Computed values

Calculations on the point defect Zn<sub>Si</sub> in 4H-carborundum in #186 (4H polytype, charge state 0, S = 1, hexagonal Si site, approximately Cs symmetry) with HSE06 yield a combined contribution of all carbon atoms to the net spin magnetisation of 1.76 electrons, a combined contribution of all silicon atoms to the net spin magnetisation of 0.08 electrons and a combined contribution of all zinc atoms to the net spin magnetisation of 0.15 electrons.